Simulation summary

| compound | space group | system | theory | remark | result | measured |
|---|---|---|---|---|---|---|
| GeAsSe | - | sheet | HSEsol | - | valence band maximum below the vacuum level 6.30 eV | - |
| HfVO₄ (hafnium vanadium oxide) | I4₁md | (110) face, slab thickness = 7.1 Å | GGA-PBE | - | average nearest-neighbor distance 1.884 Å; z_max − z_min of the slab's atomic positions 6.678 Å; minimum atomic pair distance r_min 1.736 Å | - |
| LiBaB3S6 | Cc | - | GGA-PBE | - | average nearest-neighbor distance around Ba (CN = 10) 3.376 Å | - |
| ordered Ga₀.₅Al₀.₅As₀.₅Sb₀.₅ | P3m1 | - | GGA-PBE | - | lattice parameter a 4.211 Å; c 6.951 Å | - |
| γ-Ni (111) | - | slab thickness = 6.0 Å | GGA-PBEsol | - | average nearest-neighbor distance 2.429 Å; z_max − z_min of the slab's atomic positions 3.947 Å; minimum atomic pair distance r_min 2.429 Å | - |
| BaCo₂As₂O₈ | R3̄ | - | r2SCAN+rVV10 | - | net magnetization 0.46 Bohr magnetons per atom | - |
| intermetallic Fe₂CoPd (110) | P4/mmm | slab thickness = 3.9 Å | GGA-PBE | - | surface formation energy 1.94 J m⁻² | - |
| intermetallic TiW₂ (0001) | P3̄m1 | slab thickness = 16.5 Å | GGA-PBEsol | - | work function 4.14 eV | - |
| InGaTe2 | R-3m | neutral Ga vacancy, 28-atom cell, from the pure elements | PBE+D3(BJ) | doubtful: it includes the strain energy of another functional's geometry | formation enthalpy 0.05 eV | - |
| AlBr₃ (aluminum bromide) | C2/m | sheet, 3 ML | r2SCAN+rVV10 | - | conduction band minimum below the vacuum level 2.94 eV | - |
| MoReS₂Te₂ (110) | Imm2 | slab thickness = 5.0 Å | GGA-PBEsol | - | work function 4.77 eV | - |
| ordered Ta₀.₅Nb₀.₅N (110) | Cmc2₁ | slab thickness = 4.1 Å | r2SCAN meta-GGA | - | average nearest-neighbor distance 2.071 Å; z_max − z_min of the slab's atomic positions 2.952 Å; minimum atomic pair distance r_min 2.048 Å | - |
| ordered Cd₀.₂₅Zn₀.₇₅O | Cm | neutral V_O (site 5 of 8), pure-element reservoirs, 32-atom supercell | GGA-PBE | - | formation enthalpy 3.68 eV | - |
| Fe (001) | Fm3̄m | slab thickness = 18.7 Å | GGA-PBEsol | doubtful | average nearest-neighbor distance 2.365 Å; z_max − z_min of the slab's atomic positions 16.86 Å; minimum atomic pair distance r_min 2.326 Å | - |
| 4H-PbI₂ | - | - | r2SCAN+D3(BJ) | - | lattice parameter a 4.582 Å; c 14.20 Å; crystal density 5.929 g/cm³; average nearest-neighbor distance 3.242 Å; mean interlayer d-spacing 7.101 Å | a = 4.557, c = 13.958 Å (Cd(OH)Cl type (C27)); PbI2 (P-3m1): density = 6.2 g/cm³ (300 K) |
| ordered Sc₀.₅Ga₀.₂₅Al₀.₂₅N | R3m | - | r2SCAN+rVV10 | - | calculated width of the largest electronic gap close to E_F 1.121 eV; calculated energy gap between occupied and unoccupied states 1.121 eV | - |
| Mo3Al | Immm | - | r2SCAN+rVV10 | doubtful: it includes the strain energy of another functional's geometry | formation enthalpy -0.10 eV/atom | - |
| Ga₃As₂Sb (010) | Imm2 | slab thickness = 6.2 Å | revPBE | - | work function 4.42 eV | - |
| Zr2SiGe | P21/m | (010) surface, 3.9 Å film | r2SCAN meta-GGA | - | near-Fermi-level density of states (DOS, window half-width ≈ 0.2 eV) 0.551 states/eV per atom | - |
| CSi3 | R3m | (11-20) surface, 6.7 Å film | GGA-PBEsol | - | average nearest-neighbor distance 1.986 Å; z_max − z_min of the slab's atomic positions 6.464 Å; minimum atomic pair distance r_min 1.831 Å | - |
| ordered InP₀.₅As₀.₅ | P2₁3 | - | GFN1-xTB (tight binding) | - | Vickers hardness (empirical model) 2.491 GPa | - |
| MnCoSb₄ (manganese cobalt antimonide) | P2/m | Fe_Co, 1 out of 4 | GGA-PBE | - | lattice parameter a 5.766 Å; cell parameter along the b axis 3.365 Å; c 6.580 Å; average nearest-neighbor distance at the 6-coordinate dopant site 2.566 Å; change in cell volume per atom -0.092 % | - |
| ordered Sn₀.₂₅Si₀.₇₅ | P3m1 | - | GFN1-xTB (tight binding) | - | average volume per atom 24.1 Å³ per atom | - |
| NbW₃Se₂S₆ | Pm | - | PET-OMAD-S (machine-learned potential) | doubtful: it includes the strain energy of another functional's geometry | formation enthalpy -0.72 eV/atom | - |